DFT results

Al3B2As5 (No. 44), +3% (100) biaxial strain / PBE0 / computed minimum direct energy gap: 2.103 eV
Mg3CdO4 (Pmmm), +1.5% uniaxial strain along [100] / PBEsol+D3 / computed minimum direct energy gap: 2.666 eV